[PBE0-D3(BJ)/SMD//B3LYP-D4] attack of F⁻ in water that cleaves the Si–N bond at the SiH-NH corner of a Si4(NH)6 cage (a model of silicon nitride with the other corners H-capped), with 3 extra explicit water molecules and 1 M etchant, via an associative route (remark: this method missed its lab check; the change with temperature is unreliable; ωB97M-V's Si-N barriers are far below those from measured etch rates): per-bond log10 TST rate (rate in s⁻¹) for 1 M etchant at T = 80 °C = 3.5
[ωB97M-V//ωB97X-D3(BJ)] the gas-phase dissociative ionization e⁻ + MoCl4(PMe3)2 → MoCl4(PMe3)⁺ + PMe3 + 2 e⁻ (remark: not checked against measurements): thermochemical threshold Eth(0 K) = 9.51 eV
[harmonic transition-state theory on r2SCAN+rVV10//rev-vdW-DF2] reaction Ru(Me-amd)* → Ru* + Me-amd* on Ru(0001), Me-amd: N,N'-dimethylacetamidinate (remark: the same calculation in rev-vdW-DF2 missed its lab check on barriers): log10 of the forward rate coefficient in s⁻¹ at 200 °C = 9.9, log10 of the forward rate coefficient in s⁻¹ at 300 °C = 10.4, log10 of the forward rate coefficient in s⁻¹ at 400 °C = 10.7, log10 of the backward rate constant in site⁻¹ s⁻¹ at 300 °C and unit coverages = 7.7
[transition-state theory on rev-vdW-DF2//r2SCAN+rVV10] (001) CuCl2 surface, ligand transfer Cl* + Al(CH3)3 → CH3* + AlCl(CH3)2, which hands CH3 to a top Cu atom (originally bonded to 4 Cl), 1.67 nm² surface cell (remark: r2SCAN+rVV10 missed its lab check on barriers; a higher saddle may lie on the way; a lower magnetic state may exist; a lower path may exist; a spin crossing wasn't calculated; its electronic state is in doubt): log10 of the rate per vacant site in s⁻¹ for barrier crossing from the gas phase, 1 Torr and 150 °C = -0.8, log10 of the rate per vacant site in s⁻¹ for barrier crossing from the gas phase, 1 Torr and 250 °C = -0.5, log10 of the rate per vacant site in s⁻¹ for barrier crossing from the gas phase, 1 Torr and 350 °C = -0.3, log10 of the surface reaction rate constant in s⁻¹ at 150 °C, from the adsorbed state = 5.0, log10 of the surface reaction rate constant in s⁻¹ at 250 °C, from the adsorbed state = 6.4, log10 of the surface reaction rate constant in s⁻¹ at 350 °C, from the adsorbed state = 7.3
[RPBE] cubic Co (Fm-3m, no. 225), interstitial F, ferromagnetic, another low-energy site, F coordinated by 6 Co, 1.78 Å from the nearest ideal Co lattice site (remark: not checked against measurements): relative energy (above RPBE's most stable site, which has F next to 4 Co; without zero-point energy) = 0.05 eV
[one-shot HSE06 on r2SCAN+rVV10 orbitals and geometries] M-phase (P21/c) Hf0.5Zr0.5O2 (100) film with 6 layers of metal ions and vacuum on both sides, alternating planes of hafnium and zirconium, uptake of 4 H2O per 27 Å² cell on each face (remark: the same calculation in r2SCAN+rVV10 missed its lab check): surface energy γ (mean of both faces, relative to the crystal and free H2O at 0 K) = -0.60 J m-2, binding energy per adsorbed H2O relative to the pristine film (negative for favorable binding) = -0.994 eV
[r2SCAN+rVV10] single Ti adatom on a freestanding 1T-HfS2 monolayer (remark: such values missed their lab check): (2+/+) charge transition level above the VBM = 0.48 eV, (2+/+) charge transition level below the CBM = 1.14 eV, vacuum-aligned ε(+2/+1) = -6.23 eV, (+/0) charge transition level above the VBM = 1.28 eV, (+/0) charge transition level below the CBM = 0.34 eV, vacuum-aligned ε(+1/0) = -5.43 eV
[HSE] an O vacancy with 2 La in place of 2 Hf beside it near the interface of amorphous HfO2 on amorphous InGa3Zn2O8, 0.2 Å into the amorphous HfO2 from interface 1 (remark: one site in one model): total spin magnetisation in charge state 0 = 0.00 Bohr magnetons
[HSE06 (relaxed in HSE06)] O interstitial in amorphous InGaZnO4, at a site where it rests at charge 0 as a peroxide ion, with O bonded to Ga at 1.98 Å, Zn at 2.23 Å, In at 2.25 Å, and O bonded to Ga at 1.97 Å, Zn at 2.43 Å (remark: a learned potential made the glass; not checked against measurements, and a related check on crystals missed; one site in one model): (0/-) charge transition level below the CBM = 1.31 eV, (-/2-) charge transition level below the CBM = 1.44 eV, (0/2-) charge transition level above the VBM = 1.14 eV, (0/-) charge transition level above the VBM = 1.20 eV, (-/2-) charge transition level above the VBM = 1.07 eV
[r²SCAN] 4H-SiC, Si-site Mn, most stable configuration of each charge state (remark: not checked against measurements): minimum principal component of the elastic dipole tensor, charge state +1, Fermi level at the valence band maximum (positive for expansion) = -1.3 eV, intermediate principal component of the defect elastic dipole in charge state +1, Fermi energy at the valence-band maximum, positive for a defect that expands the host = 3.1 eV, P1 in the +1 charge state for EF = Ev (elastic dipole principal values ordered P1 ≥ P2 ≥ P3, positive for dilatation of the crystal) = 3.1 eV
[PBEsol on HSE06 geometries] c-Si, W substitutional, charge 0, spin 1, about Td symmetry, nucleus: Si with 4 Si at 2.36 Å, 3.88 Å from the atom with the most spin, mean of 12 alike (remark: the isotropic part lacks core polarization): ²⁹Si Fermi contact term = -20.9 MHz, silicon-29 dipolar hyperfine coupling constant (A∥ − A_iso)/2 = -1.22 MHz
[r²SCAN] amorphous In-Ga-Zn oxide (In:Ga:Zn = 2:2:1), In atom (bonded to 6 O; 3.38 Å from the defect) at interstitial H (charge +1; as a hydroxyl; nearest metals Ga at 2.3 Å, Ga at 2.5 Å, Ga at 2.5 Å, In at 2.6 Å and Zn at 3.0 Å) (remark: such values missed their lab check, which had only other elements; a learned potential made the glass): ¹¹⁵In NMR quadrupolar coupling parameter C_Q = -199 MHz, asymmetry parameter of the nuclear quadrupole interaction = 0.39
[transition-state theory on rev-vdW-DF2//r2SCAN+rVV10] amorphous Al2O3 with 7.2 OH per nm², reaction O-H* + Mo(NMe2)4 → O-Mo(NMe2)3* + HNMe2 (Mo(NMe2)4 = tetrakis(dimethylamido)molybdenum) at a full inhibitor layer of acetylacetone (enol) (bound by Hacac + OH* → C5H7O2* + H2O; 3.6 per nm²), less one molecule per cell,, 1.11 nm² cell, gas at 10 Pa (remark: not checked against measurements; one patch of a glass that a learned potential made; the slab has a lower form; with estimated vibrations): common logarithm of the net per-site reaction rate in s⁻¹ at 150 °C, competition from other reactions ignored = -26.4, common logarithm of the net per-site reaction rate in s⁻¹ at 250 °C, competition from other reactions ignored = -22.3, common logarithm of the net per-site reaction rate in s⁻¹ at 350 °C, competition from other reactions ignored = -19.6
[LC-ωPBE-D3(BJ)/SMD//B3LYP-D4 with no outer waters] aqueous conversion of [Cu(C3H6NO2)(H2O)4]⁺ (octahedral, doublet, ligand bound by 1 amine N and 1 carboxyl O) to [Cu(C3H6NO2)(H2O)2]⁺ (square planar, doublet, ligand bound by 1 amine N and 1 carboxyl O), balanced by liquid water; ligand, in any protonation state: L-alaninate (remark: not checked against measurements): standard-state Gibbs free energy change (25 °C) = -2.0 kJ mol⁻¹
[PBE0-D3(BJ)//ωB97X-D3(BJ)] gas-phase dissociative ionization e⁻ + ZnEtBr → ZnBr + C2H5⁺ + 2 e⁻ (remark: not checked against measurements): thermochemical threshold Eth(0 K) = 10.92 eV
[r2SCAN+rVV10] (0001) surface of β-Si3N4 bearing 6.0 NH2 and 6.0 NH per square nanometer, band of the rock of NH2 bonded to Si (2 modes per cell) at the reacting site before the step N-H* + SiMe2(NMe2)2 → N-SiMe(NMe2)2* + CH4, cell area 1.5 nm² (remark: such values missed their lab check in r2SCAN+rVV10; less sure, as it couples to atoms that were held): lower end of the band's harmonic frequency range = 876 cm⁻¹, maximum harmonic wavenumber among the band's modes = 897 cm⁻¹, harmonic wavenumber for polarization perpendicular to the surface = 893 cm⁻¹, IR frequency in the harmonic approximation, with the E-field along the surface = 882 cm⁻¹
[r2SCAN with HSE06 band edges] corundum-type Ga2O3, interstitial Cl, under the most favourable growth conditions for the dopant, Δμ_Cl = -1.2 eV relative to the elemental phase (remark: a lower state may be missing; not checked against measurements): formation energy in the +2 charge state with the Fermi level at the valence band maximum = 3.84 eV, formation energy in the +1 charge state with the Fermi level at the valence band maximum = 5.06 eV, formation energy in the 0 charge state with the Fermi level at the valence band maximum = 8.47 eV, defect formation enthalpy with the Fermi energy at midgap = 7.38 eV
[r2SCAN on r2SCAN+rVV10 geometries] silicon-rich hydrogenated amorphous silicon nitride (SiN:H) with 13% H (modelled as Si52N56H16), reaction Si-Si + HF → Si-F + H-Si of one molecule with one Si-Si bond, at one 2.56 Å bond picked for a low transition state, with the attacked Si bonded to 1 H, 2 N and 1 Si, and the leaving Si to 1 N and 3 Si at angles of 89°, 118° and 126° to the bond (remark: barely checked against measurements; the glass is a bond-switching model; other bonds change too; probably about 0.2 eV too low, to judge by coupled cluster on molecules; the highest of 4 saddles; a higher saddle may lie on the way): reaction barrier measured from the free molecule and the empty glass = 0.36 eV, Ea (from the molecule's lowest state next to the bond) = 0.94 eV
[DD-RSH-CAM] monoclinic Al7ScN8 (Cm, no. 8), Al-site Sb, alloy with ordered site occupancy, 2a crystallographic site with 4 adjacent nitrogen atoms, 1.91 Å away on average (remark: a further charge may be stable): highest thermodynamically stable charge state = 2 e
[rev-vdW-DF2//r2SCAN+rVV10] bare anatase TiO2(001), etch step CF4(g) → CF3 (on 1 O and 1 Ti) + F (on 1 Ti) (CF4 breaking its C-F bond), 1.28 nm² cell (remark: not checked against measurements; a higher saddle may lie on the way; the saddle covers only a later part of the step): activation energy Ea, referenced to the adsorbed state = 1.55 eV, ETS relative to the separated reactants = 1.41 eV, maximum energy climb along the reaction path, from any state to a later one = 1.55 eV
[a mean-field microkinetic model on optB88-vdW//rev-vdW-DF2 (worse than guessing on published processes)] thermal ALD of NiAl on Al/Ni-terminated NiAl(110) from Ni(acac)2, then AlI3, then H2, doses: 10 Pa for 2 s then 100 Pa for 10 s then 100 Pa for 10 s, with 5 s purges, acac: acetylacetonate (remark: this model missed its lab check; the model has no sink for the precursor's carbon, so any that stays limits growth; saturation is unsure, as dense layers rebuild the surface; no growth of NiAl, with solid Al2O3 favoured; that may be false, as this functional puts deposition too far uphill): net Al growth per cycle at 400 °C = 0.0052 atoms/nm², net Ni growth per cycle at 400 °C = 0.0060 atoms/nm²
[ωB97M-V/SMD//B3LYP-D4] third transition state in the aqueous cleavage of the Si-O bond of SiF3-OSiH3 (a cluster model of SiO2) by HF2⁻ with NH4⁺, 3 further explicit waters, etchant at 1 mol/L, its parts already together, associative path; at this point: Si-O breaks: Wiberg index of the scissile Si–O bond to the leaving group = 0.04, partial charge on the central Si from IAO population analysis = 2.08 e, q_IAO(leaving O) = -0.89 e
[optB88-vdW//rev-vdW-DF2] SiCl adsorbed on Rh(211), surface cell area 1.07 nm² (remark: the surface itself rearranges; at best metastable in rev-vdW-DF2; a forced packing, past saturation): adlayer energy of formation normalized per adsorbate, 13.1 adsorbates per nm², reference gases SiH4, HCl and H2 = -1.83 eV
[transition-state theory on rev-vdW-DF2//r2SCAN+rVV10] Si0.5Ge0.5(100)-(2×1), with one F on each dimer atom, etch step (*Ge)(*Si)SiF2 + HF(g) → (*Si)SiF3 + *GeH (HF breaking the Si-Ge back bond; once the site has reacted with 1 F2), site where one silicon atom initially binds F, F, Si and Ge at 1.59, 1.59, 2.34 and 2.38 Å respectively, in-plane cell area 1.22 nm² (remark: r2SCAN+rVV10 missed its lab check on barriers; one random arrangement of the alloy): log10 of the rate per vacant site in s⁻¹ for barrier crossing from the gas phase, 1 Torr and 25 °C = -12.8, log10 of the rate per vacant site in s⁻¹ for barrier crossing from the gas phase, 1 Torr and 250 °C = -6.4, log10 of the rate per vacant site in s⁻¹ for barrier crossing from the gas phase, 1 Torr and 600 °C = -2.8, log10 of the surface reaction rate constant in s⁻¹ at 25 °C, from the adsorbed state = -9.8, log10 of the surface reaction rate constant in s⁻¹ at 250 °C, from the adsorbed state = -0.5, log10 of the surface reaction rate constant in s⁻¹ at 600 °C, from the adsorbed state = 4.5
[r2SCAN+rVV10] clean W(110), reaction Ru(PhEt)(Et-chd) → C16H21Ru* + H* (by C-H scission; Ru(PhEt)(Et-chd) = (1-ethyl-1,4-cyclohexadiene)(ethylbenzene)ruthenium), 1.13 nm² supercell (remark: this method missed its lab check on barriers; crowded by its periodic images; the adsorbed molecule has a nearly broken bond): activation energy Ea referenced to the adsorbed state = 0.37 eV
[HSE06 on r2SCAN geometries] amorphous In-Ga-Zn-O (In:Ga:Zn = 2:3:1), In atom (neighbours O at 2.09, 2.12, 2.19 and 2.39 Å; nearest metal Zn at 2.77 Å; 1.88 Å from the defect) with the most spin in its sphere at an O vacancy (charge +1; the missing O was bonded to 2 In, 1 Ga and 1 Zn; nearest metals Zn at 1.6 Å, In at 1.9 Å, In at 2.4 Å, Ga at 2.6 Å and Ga at 3.7 Å) (remark: not checked against measurements; a learned potential made the glass; it may ionize in a larger cell; this method's Ga and In couplings were 30 to 70% too small in two measured radicals; the isotropic part lacks core polarization; this form is never the stable one in HSE06): ¹¹⁵In hyperfine tensor average (Axx + Ayy + Azz)/3 = 5954 MHz, smallest-magnitude principal value of the ¹¹⁵In hyperfine tensor = 5867 MHz, principal hyperfine parameter Aii of ¹¹⁵In (second largest in magnitude) = 5872 MHz, largest-magnitude principal value of the ¹¹⁵In hyperfine tensor = 6123 MHz
[r2SCAN on HSE06 geometries] bixbyite In2O3, F-H pair (F_i–H_i), charge +1, spin 1/2, about C1 symmetry, nucleus: In with 6 O at 2.09 to 2.24 Å, 2.24 Å from the atom with the most spin (remark: the defect's images may have set the spin's place; the isotropic part lacks core polarization): ¹¹⁵In isotropic hyperfine constant = -231 MHz, ¹¹⁵In dipolar hyperfine coupling T (A∥ = A_iso + 2T) = -2.76 MHz
[RPBE on r2SCAN+rVV10 geometries] one Na atom on free-standing monolayer 1H-MoS2 with two S vacancies, one in each face and as close as they can be (remark: not checked against measurements): permeation barrier across the sheet, referenced to the landing site = 6.52 eV
[transition-state theory on r2SCAN+rVV10] densified form of amorphous SiO2, one CO molecule, at one supercell's bottleneck, ringed by 7 Si and 7 O atoms and centred 2.03 Å from the nearest atom of the empty host, with a closest C–O contact of 2.41 Å (remark: not checked against measurements; the glass is a bond-switching model; uncertain by an order of magnitude or more; a real film may be far more permeable): log₁₀ gas permeability in mol·m/(m²·s·Pa), that cell, dilute limit, 25 °C = -48.0, log₁₀ gas permeability in mol·m/(m²·s·Pa), that cell, dilute limit, 200 °C = -36.2, log₁₀ gas permeability in mol·m/(m²·s·Pa), that cell, dilute limit, 400 °C = -30.1, log₁₀ gas permeability in mol·m/(m²·s·Pa), that cell, dilute limit, 900 °C = -23.9
[DFT-LDA] perovskite-type SrZrO3 in which barium replaces 4 of the strontium atoms in 8 formula units, a single unstressed quasi-random cell (remark: not checked against measurements): energy of formation from the perovskites, 0.5 SrZrO3 + 0.5 BaZrO3 = 57.5 meV per formula unit
[r²SCAN] amorphous In-Ga-Zn-O (In:Ga:Zn = 1:3:6), O atom (bonded to 1 In and 2 Zn; 3.36 Å from the defect) at an O vacancy holding one H (charge -1; as H on metal; the missing O was bonded to 2 In, 1 Ga and 1 Zn; nearest metals In at 2.0 Å, Zn at 2.0 Å, Ga at 2.5 Å, In at 2.6 Å and Zn at 3.1 Å) (remark: not checked against measurements; a learned potential made the glass; the structure isn't a minimum in HSE06; metals trap two of the electrons, and in HSE06 such forms are almost never as stable as charge +1; includes a lasting rearrangement of the glass; without the cell's charged background, about 0.2 eV higher per unit of positive charge; with the core hole its sign may differ): O 1s binding energy shift in the initial-state approximation, relative to the O mean in the pristine film = -0.52 eV, defect-induced initial-state shift in the O 1s binding energy of the same atom = -0.08 eV
[r2SCAN+rVV10] amorphous HfO2 with 6.7 F per nm², inhibitor layer of (dimethylamino)trimethylsilane (bound by SiMe3(NMe2) + F* → C2H6N* + SiC3H9F), 1.19 nm² cell (remark: this method missed its lab check on layers' densities and losses; another form might fill its gaps; one patch of a glass that a learned potential made; the slab has a lower form; this layer may not form): reaction energy per additional molecule on increasing the coverage from 1.7 to 2.5 nm⁻² = -0.06 eV, reaction energy per additional molecule on increasing the coverage from 2.5 to 3.3 nm⁻² = 0.46 eV